Computed values

We ran r2SCAN+D3(BJ) on ZrSnS4 [P2/m] (remark: without LO-TO splitting) and found that its highest-frequency Γ mode without LO–TO splitting is 337 cm^-1. We ran GGA-PBEsol on MgZn2S2Se [I-4m2] (remark: without LO-TO splitting) and found that its highest-frequency Γ mode without LO–TO splitting is 363 cm^-1. We ran GGA-PBEsol on orthorhombic Mo₂CoB₂ [Immm, No. 71] (remark: without LO-TO splitting) and found that its highest-frequency Γ mode without LO–TO splitting is 641 cm^-1. We ran r²SCAN on cubic Ba₂HfPdO₆ [Fm3̄m, No. 225] (remark: without LO-TO splitting) and found that its highest-frequency Γ mode without LO–TO splitting is 765 cm^-1. When MnRu2Sn [Fm-3m] is calculated with HSE06 (remark: not the ground state; without LO-TO splitting), the highest-frequency Γ mode without LO–TO splitting is 227 cm^-1. When Cr2MoRh9 [P-3m1] is calculated with GGA-PBEsol (remark: without LO-TO splitting), the highest-frequency Γ mode without LO–TO splitting is 265 cm^-1. We ran r2SCAN+D3(BJ) on orthorhombic RbYLuF₇ [Amm2, No. 38] (remark: without LO-TO splitting) and found that its highest-frequency Γ mode without LO–TO splitting is 523 cm^-1. We ran MACE-MPA-0 (machine-learned potential) on monoclinic Sr₄ZnCdBi₄ [Cm, No. 8] (+1.2% biaxial strain parallel to (001)) (remark: without LO-TO splitting) and found that its highest-frequency Γ mode without LO–TO splitting is 129 cm^-1.